Calculated properties

With r2SCAN+rVV10, we obtain for SrCI (C2/m) a V/N of 31.5 Å³ per atom.